Simulation summary

Compound	Case	Theory	Remark	Infrared intensity per cell for polarization perpendicular to the surface [km/mol]
SiO$_2$(101) (α-cristobalite, 4.9 single silanols/nm²)	band of the Si-O stretch of OH bonded to Si (mixed with the bend of OH bonded to Si; motion of the slab's own bonds; the higher in wavenumber of 2 such; 2 modes per cell) at the reacting site after the step Hf-O-H* + SiMe3(NMe2) → Hf-O-SiMe3* + HNMe2 (earlier: HfCl4 binds at O-H and loses Cl as HCl, then H2O replaces the grafted group's Cl with OH, releasing HCl (three times)), slab model with a cell area of 1.6 nm²	rev-vdW-DF2	not checked against measurements; another conformer than in r2SCAN+rVV10; the product may have lower forms	140